Simulation summary

ScGaO₃ (R3̄) by MACE-MPA-0+D3(BJ) (machine-learned potential) → enthalpy of formation -2.8 eV atom⁻¹
In4AlP2As3 (I-4m2) by PBEsol → enthalpy of formation -0.2 eV atom⁻¹
LuAuGe (P63mc) by PBE (remark: doubtful: it includes the strain energy of another functional's geometry) → enthalpy of formation -0.7 eV atom⁻¹
ordered AlSb₀.₂₅As₀.₅P₀.₂₅ (P4̄2m) by PBEsol → enthalpy of formation -0.4 eV atom⁻¹
PtGe₂ (Pnnm) by PBEsol (remark: doubtful: it includes the strain energy of another functional's geometry) → enthalpy of formation -0.4 eV atom⁻¹
YRu2Si2 (I4/mmm) by r²SCAN (remark: doubtful: it includes the strain energy of another functional's geometry) → enthalpy of formation -1.0 eV atom⁻¹
ScAlGa (Imma) by LDA (remark: doubtful: it includes the strain energy of another functional's geometry) → enthalpy of formation -0.6 eV atom⁻¹
rock-salt MgSe (Fm3̄m) by PBEsol → enthalpy of formation -1.3 eV atom⁻¹; vs lab value: formation enthalpy = -272 kJ/mol (NaCl type (B1), 298 K)
H₂Zn₄AsPO₁₀ (P1) by PBE+D3(BJ) (remark: doubtful: it includes the strain energy of another functional's geometry) → enthalpy of formation -1.5 eV atom⁻¹
SnCdTe₂ (R3̄m) by PBE+D3(BJ) (remark: doubtful: it includes the strain energy of another functional's geometry) → enthalpy of formation -0.3 eV atom⁻¹
TiNbSi₄ (F222) by PBEsol (remark: doubtful: it includes the strain energy of another functional's geometry) → enthalpy of formation -0.7 eV atom⁻¹
SnSi4C5 (Cm) by PET-OMAD-S (machine-learned potential) → enthalpy of formation 0.0 eV atom⁻¹